η-InCu2, using the Ni2In cell parameters by PW91 → DOS within ~0.2 eV of EF 0.192 states/eV per atom
Al3NPSb (#156) by PBEsol → E_f -0.3 eV per atom
WTiS2Se2 (#187) by PBE+D3(BJ) → density 6.624 g/cm³, mean nearest-neighbour distance 2.480 Å, unit-cell edge length a 3.291 Å, unit cell dimension c 12.13 Å, avg. NN distance at the W site (6 neighbors) 2.536 Å
CsBa2AsBr2 (P-6m2) by HSE06 → calculated Eg (direct) 1.518 eV
FeVP2S6 (#5) by r2SCANh → maximum atom-resolved spin moment 3.413 Bohr magnetons
ordered Cd0.2Zn0.8S0.8Te0.2 (#160), (0001) plane strained biaxially by +2%, remaining dimensions unchanged by PBE (remark: doubtful: the gap is so narrow that the bands may be crossed or inverted) → calculated band gap 0.1 eV
cobalt monoboride (CoB) (#62), under uniaxial strain of +2% in the [100] direction by PBEsol → maximum first-shell Co–neighbour separation r_max 2.133 Å, strain averaged over the two transverse directions -0.628 %
lead sulphide (PbS) (#194) by GW (G₀W₀@LDA) → calculated band gap 2.1 eV [observed: PbS (galena, Fm-3m): band gap = 0.4 eV]